LDA predicts that Sr2CuAgF8 (space group No. 69) (remark: doubtful: it includes the strain energy of another functional's geometry) has a SrAgF4–SrCuF4 mixing energy (I4/mcm endmembers as reference) of 9.529 meV per atom.